DFT results

Compound & Space group & Theory & Computed band gap [eV] \\
\hline
RbAg$_2$BrCl$_2$ & P2$_1$/m & HSE06 & 3.19 \\